We ran DFT-PBE on B at the Si position (B_Si) (4-fold site) in Si3Se2O4 (C2) (1 of 9 replaced) and found that its ΔE_sub is 1.89 eV.